| formula | symmetry | case | theory | energy of formation [eV] |
|---|---|---|---|---|
| molybdenum ruthenium nitride (MoRuN2) | P6_3/mmc | V_N (q = 0) center, 32-atom cell, from the pure elements | DFT (PBEsol) | 0.15 |